Within DD-r2SCAN, Sb_Si in diamond cubic Si (ground-state configuration in each charge state) is found to have a relaxation volume in charge state +1 with the Fermi level at the valence band maximum of 11.8 Å³, a relaxation volume ΔV_rel of the +1 charge state, Fermi energy at the conduction band edge of 9.1 Å³, a ∂E^f/∂ε_biax, (001) plane, tensile ε > 0, q = +1, E_F = VBM of -92 meV/% and a dE_f/dε (uniaxial stress ∥ [110], tensile ε > 0, q = +1, E_F = E_VBM) of -43 meV/%.